* Cu<sub>5</sub>Ag (F-43m): HSE06 hybrid DFT volume 13.4 Å³ per atom
* BaY<sub>4</sub>Ca (P4/mmm): DFT (PBEsol) elastic constant C33 38.60 GPa, elastic constant C44 17.74 GPa, Poisson's ratio (Hill average) 0.281, longitudinal speed of sound in a polycrystal 3.299 km/s, transverse speed of sound in a polycrystal 1.821 km/s, elastic Debye temperature 184.3 K